monoclinic TiTaNb4 (space group #12) | r²SCAN | unscreened plasma energy of free electrons 6.41 eV | least unscreened plasma energy over polarisations 5.35 eV | lowest plasmon 10.09 eV | plasmonic quality −ε1/ε2 at 633 nm 0.33 | sunlight absorbed by an opaque piece 31 % | daylight through a 10 nm film 27 %
monoclinic Rb3LiCe2Se6 (space group #12) | r2SCAN+rVV10 | hole mass (at 4° from a) 2.1 m_e | hole mass (along b) 2.2 m_e | hole mass (at 4° from the normal to the ab plane) 12 m_e
triclinic MnP2O7 (space group #2) | r2SCAN+U | electrons per atom (filled shells, Mn 3d) 4.7 | band centre from the valence band top (filled shells, Mn 3d) -4.14 eV | electrons per atom (filled shells, P 3p) 1.1 | band centre from the valence band top (filled shells, P 3p) -5.39 eV | electrons per atom (filled shells, O 2p) 5.0 | band centre from the valence band top (filled shells, O 2p) -2.96 eV
monoclinic Na4CoO3 (space group #9) | r2SCAN+U | formation energy -1.4 eV per atom
rhombohedral FrUCl6 (space group #166) | r2SCAN+U | formation energy -2.0 eV per atom
monoclinic Li2CrP2O7 (space group #4) | r2SCAN+U | electron effective mass 6.60 electron masses
tetragonal U2MnCo3Si4 (space group #115) | r²SCAN | site moments (Mn) 2.89 μB
tetragonal BaAgCu2F8 (space group #82) | r²SCAN | nearest neighbours (Cu–F) 1.79 Å | nearest neighbours (Ag–F) 2.35 Å | nearest neighbours (Ba–F) 2.73 Å
CuGaTiSe3 (space group Cmcm) | r²SCAN | reflectance (450 nm) 38 % | reflectance (550 nm) 45 % | reflectance (633 nm) 45 % | reflectance (650 nm) 45 %
orthorhombic HfTi6In5 (space group #71) | r²SCAN | resistivity times mean free path along worst axis 40.1 ×10⁻¹⁶ Ω m²
tetragonal Ta5Fe (space group #123) | r²SCAN | magnetic moment 0.0 μB per atom
orthorhombic Sr2Ir2CuSi3 (space group #38) | r²SCAN | colour CIELAB (L*) 75 | colour CIELAB (a*) -2 | colour CIELAB (b*) 8 | colour CIELAB (C*) 8
monoclinic C9H15GdO12 (space group #9) | r2SCAN+rVV10 | mean Bader charge (Gd) 2.35 e | mean Bader charge (H) 0.53 e | mean Bader charge (C) 0.56 e | mean Bader charge (O) -1.28 e
monoclinic RbNa2Mn3(P2O7)2Cl (space group #15) | r2SCAN+U | hole mass (along b) 42 m_e
hexagonal YbCu2 (space group #194) | r²SCAN (remark: metallic, and in good metals electrons carry most of the heat) | bulk over shear modulus 2.45 | longitudinal sound speed 3.59 km/s | transverse sound speed 1.85 km/s | mean sound speed 2.07 km/s | Debye temperature 243 K | minimum lattice thermal conductivity 0.63 W/(m K)
monoclinic NiSe2O5 (space group #15) | r2SCAN+U | mean spins with what they induce (Ni) 2 μB